DFT results

crystal; symmetry; theory; remark; highest Γ-point phonon frequency [cm-1]
Sc2CdGa2; P4/mbm, tetragonal; DFT-PBEsol; without LO-TO splitting; 266
Mo2CrPdN; P4/mmm; MACE-MPA-0 (machine-learned potential); without LO-TO splitting; 513
ordered GaTe0.5S0.5; P4/mmm, tetragonal; DFT (LDA); without LO-TO splitting; 201
Mg3HgZnSe5; R3m; PET-MAD-S 1.6 (machine-learned potential); without LO-TO splitting; 326
TaNb7; I4/mmm; DFT-PBEsol; without LO-TO splitting; 219
Hg3ZnSTeSe2; Amm2, orthorhombic; DFT-PBEsol; without LO-TO splitting; 230
Mn3Cr5; Im-3m, cubic; PET-OMat-S (machine-learned potential); without LO-TO splitting; 307
C2F6Br5SeTa; Cmc21; rVV10; without LO-TO splitting; 1124